Task: estimate the r2SCAN result for AgBeF₃ (space group C2/c).
Answer: hole mass (along b) 9.5 m_e and hole mass (at 3° from the normal to the bc plane) 11 m_e

Q: What does r²SCAN+rVV10 give for KNaGa2Br8 (space group R-3)?
A: The hole mass (in the ab plane) is 7.9 m_e and the hole mass (along c) is 8.6 m_e.

Task: estimate the r²SCAN+rVV10 result for CdZrCl₆ (space group P3̄1m).
Answer: hole mass (in the ab plane) 2.5 m_e and hole mass (along c) 5.3 m_e

Task: estimate the r²SCAN+rVV10 result for K2OsBr4Cl2 (space group C2/m).
Answer: hole mass (along b) 1.3 m_e and hole mass (along c) 1.5 m_e

Q: What does r²SCAN+rVV10 give for GaSiAsTe (space group P3m1)?
A: The hole mass (in the ab plane) is 0.86 m_e and the hole mass (along c) is 0.11 m_e.

Q: What does r²SCAN+rVV10 give for Ba₂SeF₂ (space group I4/mmm)?
A: The hole mass (in the ab plane) is 0.79 m_e.

Q: What does r²SCAN+rVV10 give for Dy₃NTe₃ (space group P2₁/c)?
A: The hole mass (at 12° from [101]) is 0.23 m_e, the hole mass (at 8° from [10−1]) is 0.73 m_e and the hole mass (along b) is 1.0 m_e.

Task: estimate the r2SCAN result for BaSF (space group C2/m).
Answer: hole mass (along b) 1.2 m_e and hole mass (at 7° from a) 19 m_e

Task: estimate the r2SCAN result for GaAm₃O₆ (space group Cmc2₁).
Answer: hole mass (along a) 2.2 m_e, hole mass (along b) 4.0 m_e and hole mass (along c) 6.4 m_e

Task: estimate the r2SCAN result for Na4Pa3NbN8 (space group R-3m).
Answer: hole mass (in the ab plane) 0.59 m_e and hole mass (along c) 4.4 m_e

Task: estimate the r²SCAN+rVV10 result for C4H2Cl2O3 (space group P-1).
Answer: hole mass (at 3° from a) 2.2 m_e, hole mass (at 7° from b) 9.2 m_e and hole mass (at 7° from the normal to the ab plane) 19 m_e

Q: What does r²SCAN+rVV10 give for C₂₀H₁₈CdN₂O₁₀ (space group P1̄)?
A: The hole mass (at 6° from the normal to the ac plane) is 2.1 m_e, the hole mass (at 6° from c) is 5.4 m_e and the hole mass (at 3° from the normal to the bc plane) is 39 m_e.

Task: estimate the r²SCAN+rVV10 result for C12H11NO3 (space group P-1).
Answer: hole mass (at 3° from b) 3.5 m_e and hole mass (at 7° from the normal to the ab plane) 29 m_e

Task: estimate the r2SCAN result for Na2SrPuF8 (space group I-4m2).
Answer: hole mass (along c) 18 m_e

Task: estimate the r²SCAN+U result for BaSrNi₂O₆ (space group P6̄m2).
Answer: hole mass (in the ab plane) 4.5 m_e and hole mass (along c) 4.2 m_e

Task: estimate the r²SCAN+rVV10 result for magnesium gallium selenide (space group R3̄m).
Answer: hole mass (in the ab plane) 1.5 m_e

Task: estimate the r²SCAN+rVV10 result for Li₂Tl₂NpTe₄ (space group C2/m).
Answer: hole mass (at 27° from [101]) 0.88 m_e, hole mass (along b) 1.0 m_e and hole mass (at 12° from [10−1]) 3.0 m_e

Task: estimate the r²SCAN+rVV10 result for Sb2SeS2 (space group Pnma).
Answer: hole mass (along b) 0.083 m_e, hole mass (along a) 0.39 m_e and hole mass (along c) 0.53 m_e

Task: estimate the r2SCAN result for CsLi(NH₂)₂ (space group P6₂22).
Answer: hole mass (in the ab plane) 20 m_e and hole mass (along c) 3.5 m_e

Q: What does r²SCAN+rVV10 give for AgCuIn2Se4 (space group I-4)?
A: The hole mass (in the ab plane) is 0.82 m_e and the hole mass (along c) is 0.70 m_e.

Q: What does r2SCAN give for BaMg₂(PO₄)₂ (space group P3̄)?
A: The hole mass (along c) is 5.2 m_e.

Task: estimate the r²SCAN+rVV10 result for C17H16N2O (space group P1).
Answer: hole mass (at 13° from a) 2.2 m_e and hole mass (at 12° from b) 8.3 m_e

Task: estimate the r²SCAN+U result for Y₂CoF₈ (space group C2/m).
Answer: hole mass (at 3° from c) 26 m_e

Q: What does r2SCAN give for LiLa₂CuO₂Te₂ (space group P4̄m2)?
A: The hole mass (in the ab plane) is 0.47 m_e and the hole mass (along c) is 2.8 m_e.

Task: estimate the r²SCAN+rVV10 result for Rb2Hg3Br8 (space group C2/m).
Answer: hole mass (along b) 1.5 m_e, hole mass (along c) 1.6 m_e and hole mass (normal to the bc plane) 20 m_e

Q: What does r²SCAN+rVV10 give for Ca₂AsP (space group P3m1)?
A: The hole mass (in the ab plane) is 0.64 m_e and the hole mass (along c) is 0.42 m_e.

Q: What does r2SCAN give for K₂AgH₃ (space group Cmce)?
A: The hole mass (along a) is 0.70 m_e and the hole mass (along c) is 41 m_e.

Task: estimate the r²SCAN+rVV10 result for Tl2PbI2Br2 (space group I4/mmm).
Answer: hole mass (in the ab plane) 0.22 m_e and hole mass (along c) 1.6 m_e

Q: What does r²SCAN+rVV10 give for RbNaAgSb (space group P2₁/m)?
A: The hole mass (at 5° from a) is 0.81 m_e, the hole mass (at 5° from the normal to the ab plane) is 1.1 m_e and the hole mass (along b) is 2.0 m_e.

Q: What does r²SCAN+U give for Na₃Ag₃NiF₈ (space group R3̄m)?
A: The hole mass (in the ab plane) is 16 m_e and the hole mass (along c) is 6.9 m_e.

Q: What does r²SCAN+rVV10 give for Cd(C₂H₆OS)₂(SCN)₂ (space group P1̄)?
A: The hole mass (at 12° from the normal to the ab plane) is 2.6 m_e, the hole mass (at 19° from [110]) is 5.2 m_e and the hole mass (at 3° from [1−10]) is 10 m_e.

Q: What does r2SCAN give for Na₂CeS₃ (space group C2/m)?
A: The hole mass (at 11° from the normal to the bc plane) is 3.6 m_e, the hole mass (along b) is 3.6 m_e and the hole mass (at 11° from c) is 6.7 m_e.